DFT results

* C on O's site with added H near the interface of amorphous SiO2 on amorphous InGaZnO4 (model 2), 3.4 Å into the amorphous InGaZnO4 from interface 2: TASK (remark: one site in one model; a metastable level in HSE06; includes a wider rearrangement of the stack; the same calculation in HSE06 missed its lab check) +2/+1 CTL referenced to the VBM of amorphous InGaZnO$_{4}$ 1.22 eV, +1/0 CTL referenced to the VBM of amorphous InGaZnO$_{4}$ 1.47 eV
* substitutional C on an O site with added H near the amorphous Al$_{2}$O$_{3}$/amorphous InGaZnO$_{4}$ interface, distance from interface 2 into the amorphous InGaZnO$_{4}$: 3.5 Å: DFT (r2SCAN) (remark: one site in one model; one charge is only metastable; the glass itself may hold the carrier; includes a wider rearrangement of the stack; an unsure charge correction; the same calculation in HSE06 missed its lab check) +3/+2 CTL referenced to the VBM of amorphous InGaZnO$_{4}$ 1.91 eV